Calculated properties

crystal  symmetry  system  theory  remark  transition level above valence band (+1/0) [eV]  transition level below conduction band (+1/0) [eV]
Ba3Sr3Sb2N2  P63/mmc  Pr on Sr's site  HSE06  4f levels left out  1.30  0.05